DFT results

Within BLYP, monoclinic Sc3InAl4N8 (Pm) is found to have a ⟨ε∞⟩ of 5.600 and a direction-averaged n(0) of 2.366.
tetragonal Co4LiZnGe2 (P4/mmm) was studied in DFT (PBEsol), where its DOS near EF (about ±0.4 eV) equals 0.533 states/eV per atom and its formation energy referenced to the P4/mmm phases of Co2ZnGe and Co2LiGe equals -47.37 meV/atom.
the monoclinic Ni2Ge3O8(100) surface (C2/m) (slab thickness = 14.1 Å) was studied in hybrid DFT (HSE06), where its mean distance to the closest neighbouring atom equals 1.874 Å, its film thickness (nucleus to nucleus) equals 12.69 Å and its separation of the closest pair of atoms equals 1.840 Å.
Within hybrid DFT (HSE06), As_Pd in tetragonal TiPd2 (I4/mmm) (1/18 substitution) is found to have a DOS near EF (about ±0.4 eV) of 0.339 states/eV per atom.